Computed values

Q: What does DFT-r2SCAN give for an interstitially incorporated O2 molecule in amorphous gallium-zinc oxide (Ga:Zn molar ratio of 1:1) (located by a void, where at net charge 0 it sits as triplet molecular O2, one end forming a 2.33 Å Zn–O bond and the other O free of metal bonds) (remark: a learned potential made the glass; not checked against measurements, and a related check on crystals missed; one site in one model; includes a lasting rearrangement of the glass)?
A: The effective correlation energy U is 0.39 eV.

Q: What does DLPNO-CCSD(T)/CBS//B3LYP-D4 plus ωB97M-V/SMD solvation give for the aqueous cleavage of the Si-N bond of Si(OH)3-NH2 (a cluster model of silicon nitride) by H3PO4 (no further explicit waters, etchant at 1 mol/L, associative path) (remark: this method missed its lab check; ωB97M-V's Si-N barriers are far below those from measured etch rates)?
A: The Gibbs energy barrier at 25 °C (largest rise from the reactants or any minimum reached first) is 22.6 kJ/mol and the log10 of the Eyring rate per bond in s⁻¹ (25 °C, 1 mol/L of etchant) is 8.8.

Task: estimate the r2SCAN+rVV10 result for polar orthorhombic (Pca21) Hf0.5Zr0.5O2 with La on 12.5% of the cation sites and Mo on 6.25% of the cation sites (stress-free, one quasi-random Hf13Zr13La4Mo2O64 cell).
Answer: volume per cation site 35.18 Å³ and mean polar displacement of the anions from their fluorite sites 0.246 Å

Task: estimate the RPBE on r2SCAN+rVV10 geometries result for a shorted capacitor of polar (Pca21) Hf0.5Zr0.5O2 (001) between TiC(110) electrodes (8 cation planes thick, ordered alloy, rock-salt TiC strained to fit the film, single domain, polarization counted from cubic fluorite) (remark: the same calculation in r2SCAN+rVV10 missed its lab check; an electrode reconstructed; an interface reacted; includes any change in the interface's bonding).
Answer: change in the electron barrier on polarization switching (pointing away from the electrode minus toward it) 0.52 eV

Task: estimate the DFT-PBEsol result for the band of the symmetric Si-C stretch of CH3 bonded to Ru and Si (one mode per cell) at the reacting site before the step Cl* + SiMe3* → SiMe3Cl (earlier: SiMe3Cl dissociates at its bond to Cl) on pristine Ru(0001) slab (A_cell = 1.0 nm²) (remark: such values missed their lab check in r2SCAN+rVV10).
Answer: harmonic wavenumber 565 cm-1

Q: What does DFT-HSE06 give for the Si_Al–Ge_Al complex in aluminium nitride (AlN) (q = +1, S = 1/2, approximate Cs symmetry) (remark: this charge is never the stable one)?
A: The net spin on all the Al atoms is 0.10 electrons, the net spin on all the Ge atoms is 0.32 electrons, the net spin on all the N atoms is 0.56 electrons and the net spin on all the Si atoms is 0.02 electrons.

Q: What does DFT-r2SCAN give for an In atom (bonded to 5 O at 2.09 to 2.19 Å) in amorphous In-Ga-Zn-O (In:Ga:Zn = 5:1:6) (undefected host, quenched structure no. 5) (remark: such values missed their lab check, which had only other elements; a learned potential made the glass)?
A: The quadrupole coupling C_Q of ¹¹⁵In is 148 MHz and the field-gradient asymmetry η is 0.45.

Task: estimate the DFT-HSE06 result for C on Si's site next to a vacancy of Si in 3C-SiC (F-43m) (3C polytype, charge -1, spin 3/2, about Cs symmetry, nucleus: C with 3 Si at 1.83 Å, 3.38 Å from the atom with the most spin, mean of 2 alike).
Answer: isotropic ¹³C hyperfine coupling a 47.5 MHz, axial ¹³C hyperfine coupling b (A∥ = a + 2b) 16.5 MHz, net spin on the atom (in its Voronoi cell) 0.571 electrons, net s spin on the atom (in its PAW sphere) 0.029 electrons and net p spin on the atom (in its PAW sphere) 0.286 electrons

Task: estimate the r2SCAN+rVV10 result for a bilayer of GaSe-type Ga2SSe (S-Ga-Ga-Se from the bottom) sliding from AbbA BaaB to AbbA CbbC stacking (sites lettered from the bottom, anions in capitals) (remark: not checked against measurements; the shear stress is rough).
Answer: peak interlayer shear stress (out of AbbA BaaB stacking) 251 MPa

Task: estimate the DFT-HSE06 result for the Sn_Hf–S_O complex in monoclinic hafnium(IV) oxide (charge +1, spin 1/2, on the O site with 3 Hf at a mean 2.08 Å, about C1 symmetry, nucleus: O with 3 Hf at 2.08 to 2.14 Å, 2.97 Å from the atom with the most spin) (remark: this charge is never the stable one).
Answer: isotropic ¹⁷O hyperfine coupling a -7.00 MHz, axial ¹⁷O hyperfine coupling b (A∥ = a + 2b) -4.67 MHz, quadrupole coupling eQVzz/h of ¹⁷O 1.93 MHz, field-gradient asymmetry η 0.52, net spin on the atom (in its Voronoi cell) 0.030 electrons and net s spin on the atom (in its PAW sphere) 0.001 electrons

Task: estimate the r2SCAN with a full core hole result for an O atom (neighbours Ga at 1.93 Å (which has 4 O), Ga at 1.95 Å (5 O), Ga at 1.95 Å (3 O), Zn at 2.37 Å (6 O); 2.67 Å from the defect) at an O vacancy (charge 0; the missing O was bonded to 3 Ga; nearest metals Ga at 1.5 Å, Ga at 1.6 Å, Ga at 2.8 Å, Ga at 3.1 Å and Ga at 3.7 Å) in amorphous Ga-Zn oxide (Ga:Zn = 5:1) (1 eV broadening, energy scale calibrated to ZnO's measured peak) (remark: not checked against measurements; a learned potential made the glass).
Answer: peak cross-section of the O K-edge absorption (1st of 3 peaks) 1.32 Mb, peak cross-section of the O K-edge absorption (2nd of 3 peaks) 0.89 Mb and peak cross-section of the O K-edge absorption (3rd of 3 peaks) 0.87 Mb

Task: estimate the HSE06-D3(BJ)//r2SCAN+rVV10 result for the etch step (*Si)(*SiH)2Si• + BCl3(g) → (*Si)(*SiH)2SiCl + BCl2(g) (the dangling bond taking Cl from BCl3) on Si(110), with one H on each top Si atom (1.25 nm² cell) (remark: not checked against measurements).
Answer: adsorption energy before reaction (negative if bound) -0.37 eV, reaction energy (from the separated reactants to the separated products) 0.86 eV, reaction energy (from the separated reactants to the adsorbed products, before desorption) 0.56 eV and desorption energy of the gaseous product 0.31 eV

Q: What does rev-vdW-DF2 give for the band of the Si-O stretch of OH bonded to Si (2 modes per cell) at the reacting site after the step O-MoCl4* + H2O → O-MoCl3(OH)* + HCl (earlier: MoCl5 binds at O-H and loses Cl as HCl) on α-cristobalite SiO2(101) with 4.9 single silanols per nm² (1.6 nm² cell) (remark: not checked against measurements; the product may have lower forms)?
A: The infrared intensity (per cell, field normal to the surface) is 35 km/mol.

Q: What does HSE06-D3(BJ)//r2SCAN+rVV10 give for the reaction Zr* + 4 F* + 4 SiBr4(g) → Zr vacancy + ZrBr4(g) + 4 SiFBr3(g) at a top Zr atom (originally bonded to 6 F) on amorphous ZrF4 (1.39 nm² cell) (remark: r2SCAN+rVV10 missed its lab check on which materials etch; one site of one small amorphous model)?
A: The overall reaction energy per atom removed is 1.52 eV.

Q: What does harmonic transition-state theory on optB88-vdW//rev-vdW-DF2 give for the AlI3* → AlI2* + I* step on Al-terminated Al3Ta(110) at a CH3O precoverage of 8.6 nm⁻² (lateral cell area: 1.4 nm²) (remark: the same calculation in rev-vdW-DF2 missed its lab check on clean surfaces' barriers; the layer has a lower arrangement that the search missed; the surface itself rearranges; only an estimate, as no saddle converged; may be too fast, as any rise to the separated fragments isn't counted)?
A: The log10 of the reaction probability per collision from the gas (300 °C, if the layer doesn't block it) is -3.3.

Q: What does r2SCAN+rVV10 give for the band of the symmetric Mo-N stretch of NH bonded to C and two Mo (mixed with the skeletal bend at C bonded to two C, Mo and N; one mode per cell) at the reacting site after the step aniline → NHPh* + H* (aniline dissociates at a bond to H) on pristine Mo(110) slab (A_cell = 1.1 nm²) (remark: such values missed their lab check in r2SCAN+rVV10; the product may have lower forms)?
A: The harmonic wavenumber is 401 cm-1 and the harmonic wavenumber with D in place of H is 390 cm-1.